Task: estimate the PBEsol on rescaled r2SCAN geometries result for a free-standing 1.1 nm thick (100) film of CoSi in P213 (20 atomic layers, both faces Co/Si-terminated and cut 0.87 Å above the next Co/Si layer, with 5.2 H atoms/nm² adsorbed in an ordered layer on the top face) (remark: not checked against measurements).
Answer: energy of adsorption per hydrogen atom from 1/2 H2, negative when bound, neglecting zero-point vibrations -0.29 eV